Calculated properties

[Ce(C$_4$H$_4$O$_6$)(OH)(H$_2$O)$_5$] in water, distorted pentagonal bipyramidal, doublet, ligand bound by 1 carboxyl O, protonated at alcohol O ×2; ligand, in any protonation state: L-tartrate / ωB97M-V/SMD//B3LYP-D4 with no outer waters / Wiberg bond order from Ce to the ligand's carboxyl O 0.40 / Wiberg bond order from Ce to hydroxide 0.94 / lowest Wiberg bond order from Ce to water 0.26 / highest Wiberg bond order from Ce to water 0.31